Task: estimate the r2SCAN meta-GGA result for Ti2CuGe [P4/mmm, #123] ((001)-plane biaxial strain: +1%).
Answer: lowest zone-center optical phonon frequency (negative if imaginary) 111.2 cm-1

Task: estimate the optB88-vdW result for IrCu3Al2 [Cmmm, #65].
Answer: lowest zone-center optical phonon frequency (negative if imaginary) 115.8 cm-1

Task: estimate the LAK result for ordered Ta0.5Nb0.5 [Fd-3m, #227].
Answer: N(E) within ~0.2 eV of E_F 1.442 states/eV per atom and avg. Fermi velocity v_F 5.191 10⁵ m/s

Q: What does DFT-LDA give for HfZrTi2As2 [I4mm]?
A: The atomic volume is 16.7 Å3/atom.